Formula; Symmetry; Functional; Remark; Result
rhombohedral zirconium ditelluride; #166; optB86b-vdW; without LO-TO splitting; maximum zone-center phonon frequency (no LO-TO splitting) 210 cm^-1
trigonal AlB2P2Sb; #156; SevenNet-l3i5 (machine-learned potential); -; lowest optical phonon frequency at Γ (imaginary shown as negative) 105.6 cm^-1